First-principles data

Within r2SCAN+rVV10, the neutral hydrogen interstitial in TiCoNi2Al4 (space group P4/mmm) (32-atom supercell, elemental reference states) (remark: doubtful: it includes the strain energy of another functional's geometry) is found to have an E_form of 0.12 eV.
Within r2SCAN+SOC, Y4CTe2(001) surface (space group C2/m) (thickness t = 14.6 Å) is found to have a DOS near EF (about ±0.2 eV) of 0.580 states/eV per atom.
A two-dimensional structure of WMo2ReSe8 (space group Pm) (2 layers thick) was studied in optB86b-vdW, where its DOS near EF (about ±0.2 eV) equals 0.522 states/eV per atom.
Within r²SCAN, antimony at the tin position in ZrSnSe4 (space group I-4) (site fraction 1/5) is found to have a substitutional energy of 1.21 eV.
Within LDA, Y2SiSe(11-20) surface (space group R-3m) (thickness t = 6.1 Å) is found to have a DOS near EF (about ±0.2 eV) of 0.867 states/eV per atom.
ScNb2Si2(100) surface (space group P4/mbm) (thickness t = 17.1 Å) was studied in HISS, where its DOS near EF (about ±0.2 eV) equals 0.445 states/eV per atom.
MgHf4N5 (space group I4/m) was studied in PET-OMat-S (machine-learned potential), where its C44 equals 145.6 GPa, its Poisson's ratio from the Hill-averaged bulk and shear moduli equals 0.221, its longitudinal wave velocity of the polycrystalline aggregate equals 6.229 km s⁻¹, its transverse sound velocity vt of the polycrystalline aggregate equals 3.726 km s⁻¹ and its Debye temperature from elastic wave velocities equals 544.9 K.
Within r²SCAN, a neutral oxygen vacancy (6-fold site) in Ba2Sc2O5 (space group Ima2) (cell size N_atoms = 36) is found to have an average outward displacement of the defect's nearest neighbors of 0.166 angstrom and a maximum atomic displacement in the host lattice of 0.792 angstrom.
Within GGA-PBEsol, YZr4N4 (space group I4/m) (remark: without LO-TO splitting) is found to have a highest-frequency Γ mode without LO–TO splitting of 529 1/cm.
Within SOGGA11, N substituting for C (next to 6 Hf) in Hf2Ti3Al2C3 (space group R3m) (1 in 12) (remark: doubtful: it includes the strain energy of another functional's geometry) is found to have a substitutional energy of -1.50 eV.
A neutral tellurium vacancy (site 3 of 9) in Bi2Sb4Te9 (space group P3m1) (45-atom supercell, elemental reference states) was studied in BLYP+D3 (remark: doubtful: it includes the strain energy of another functional's geometry), where its E_form equals 1.85 eV.
Within GGA-PBEsol, the (100) surface of Ag2ZnSiO4 (space group I-4) (4.9 Å film) is found to have a γ_surf of 0.65 J/m².
Ti2CrIr(110) surface (space group Fm-3m) (thickness t = 8.6 Å) was studied in r²SCAN, where its DOS near EF (about ±0.2 eV) equals 0.723 states/eV per atom, its spin polarization near the Fermi level equals -44.79 % and its maximum atom-resolved spin moment equals 3.619 μ_B.
Fe2Pt2Pd5(001) surface (space group C2/m) (thickness t = 7.8 Å) was studied in HSE (remark: doubtful: it includes the strain energy of another functional's geometry), where its γ_surf equals 1.67 J/m².
The (101) surface of Lu2MoO6 (space group I-42m) (7.7 Å film) was studied in r2SCAN+rVV10, where its γ_surf equals 0.94 J/m².
NiVO4(110) surface (space group C2/c) (thickness t = 9.0 Å) was studied in PBEsol+DMFT, where its largest long-lived d-shell local moment in the paramagnetic state equals 1.047 μ_B and its largest unscreened (instantaneous) d-shell local moment equals 1.454 μ_B.
Within HSE, MgCdZn2Te4 (space group P3m1) is found to have a calculated largest energy gap near the Fermi level of 2.017 eV and a calculated energy separation between the highest filled and lowest empty states of 2.017 eV.
Within HSE, Hf2TaNi(110) surface (space group P4/mmm) (thickness t = 8.8 Å) is found to have a work function Φ of 4.30 eV.
Rhenium at the magnesium position (site 1 of 2) in magnesium orthosilicate (space group P-3m1) (site fraction 1/8) was studied in LDA (remark: doubtful: it includes the strain energy of another functional's geometry), where its substitutional energy equals 8.29 eV.
Within optPBE-vdW, Cs2TeCl4I2(101) surface (space group I4/mmm) (thickness t = 6.3 Å) (remark: doubtful: it includes the strain energy of another functional's geometry) is found to have a γ_surf of 0.15 J/m².
The (11-20) surface of RbLiRuF6 (space group P312) (7.9 Å film) was studied in r²SCAN, where its electron affinity χ equals 6.05 eV.
Rhodium at the iron position in iron monoboride (space group Cmcm) (site fraction 1/12) was studied in GGA-PBEsol, where its length of lattice vector a equals 2.851 angstrom, its b equals 7.404 angstrom, its c-axis length equals 2.996 angstrom, its average of the 7 shortest interatomic distances from the doping site equals 2.179 angstrom and its atomic volume change ΔΩ/Ω0 equals 2.342 %.
Chromium at the zirconium position in Zr3O (space group P6322) (site fraction 1/18) was studied in r2SCAN+rVV10 (remark: doubtful: it includes the strain energy of another functional's geometry), where its substitutional energy equals 1.71 eV.
Within r²SCAN, hafnium at the titanium position in Ti2In5 (space group P4/mbm) (site fraction 1/8) is found to have a DOS near EF (about ±0.4 eV) of 0.614 states/eV per atom.